gas-phase abstraction Ru(chd)(CO)3 + NH2 → Ru(cyclo[CH2CHCHCHCHCH])(CO)3 + NH3, chd: 1,3-cyclohexadiene by transition-state theory with Eckart tunneling on ωB97M-V//ωB97X-D3(BJ) (remark: not checked against measurements) → log10 of the reaction probability per collision (100 °C, high-pressure limit) -6.0, log10 of the reaction probability per collision (200 °C, high-pressure limit) -5.6, log10 of the reaction probability per collision (300 °C, high-pressure limit) -5.3, log10 of the reaction probability per collision (400 °C, high-pressure limit) -5.1
O-vacancy defect near the interface of an amorphous HfO$_{2}$ film on amorphous InGaZn$_{4}$O$_{7}$, 0.1 Å into the amorphous InGaZn4O7 from interface 2 by HISS (remark: one site in one model; shallow levels aren't counted; a lower structure may be missing) → stable charge across the gap of amorphous InGaZn4O7 2 e
SiO$_{2}$(101) (α-cristobalite, single SiOH: 4.9 nm⁻²), O atom (in C4H12NO3Si; bonded to 2 O) of the adsorbed product of the step O-SiMe2(NMe2)* + O3 → O-SiMe(NMe2)(CH2-OOOH)* (earlier: SiMe2(NMe2)2 binds at O-H and loses NMe2 as HNMe2), coverage 0.61 per nm² by r2SCAN ΔSCF on r2SCAN+rVV10 geometries (remark: not checked against measurements; the product may have lower forms) → initial-state part of the O 1s shift (relative to O bonded to 2 O in gaseous O3) -4.66 eV
free-standing (110)-cut membrane of rutile-structured TiO$_{2}$ (P42/mnm) comprising 3 cationic layers, bare by r2SCAN+rVV10 (remark: not checked against measurements; the k-mesh can miss a band edge) → electron affinity (from the bulk band edge, mean of both faces) 5.46 eV